DFT results

When lithium metaborate (LiBO2) (I-42d) (bands: hse06, direction: fastest, kelvin: 600, field: 100, length: 50) is calculated with ensemble Monte Carlo (on r2SCAN's valleys corrected by HSE06), the maximum drift velocity of electrons at 600 K is 2.06 10⁷ cm/s, the field at which electrons reach 90% of their maximum velocity at 600 K is 1000 kV/cm, the field at the electrons' peak velocity at 600 K is 1400 kV/cm, the fall of the electrons' velocity between the field of its maximum and twice that field at 600 K is 24 %, the drift velocity of electrons at 100 kV/cm and 600 K is 0.38 10⁷ cm/s and the mean energy of electrons at 100 kV/cm and 600 K is 0.082 eV.